MoO2Br* dissociation to MoO2* + Br* at the (110) surface of molybdenum; rev-vdW-DF2 (remark: an earlier saddle may be higher); r(Mo···Br) of the scissile bond in the transition structure: 3.32 Å; rigid-slab imaginary frequency at the first-order saddle point, given as a positive number: 39 1/cm; net Bader charge of the adsorbate at the transition state: -1.79 e; ZPE difference between transition state and initial state: 0.00 eV